Q: What does PBEsol on r²SCAN+rVV10 geometries give for perovskite SrTiO3 with 1 substitutional W_Ti and 1 V_Sr in 8 formula units (lowest arrangement found, stress-free, space group R3, pseudocubic axes a ≤ b ≤ c) (remark: not checked against measurements)?
A: The average BEC of W along a is 8.98 e, the avg. W Born effective charge (BEC, bb component) is 8.98 e, the average Born effective charge of W along the c axis is 8.98 e, the average BEC of O along a is -3.16 e, the avg. O Born effective charge (BEC, bb component) is -3.16 e and the average Born effective charge of O along the c axis is -3.16 e.

Q: What does PBEsol on r²SCAN+rVV10 geometries give for anatase TiO2 with 2 Sc for Ti and 1 W for Ti in 16 formula units (lowest arrangement found, stress-free, space group P-4m2, the ideal anatase cell's axes a ≤ b) (remark: not checked against measurements; functionals give different space groups)?
A: The average BEC of W along a is 6.85 e, the avg. W Born effective charge (BEC, bb component) is 6.85 e, the average Born effective charge of W along the c axis is 7.48 e, the average BEC of O along a is -3.13 e, the avg. O Born effective charge (BEC, bb component) is -3.13 e and the average Born effective charge of O along the c axis is -2.72 e.

Q: What does PBEsol on r²SCAN+rVV10 geometries give for perovskite SrTiO3 with 1 substitutional W_Ti and 1 V_Sr in 4 formula units (minimum-energy configuration among those sampled, fully optimized, P1 symmetry, a ≤ b ≤ c in pseudocubic notation) (remark: not checked against measurements)?
A: The average BEC of W along a is 9.05 e, the avg. W Born effective charge (BEC, bb component) is 9.03 e, the average Born effective charge of W along the c axis is 8.85 e, the average BEC of O along a is -3.19 e, the avg. O Born effective charge (BEC, bb component) is -3.17 e and the average Born effective charge of O along the c axis is -3.07 e.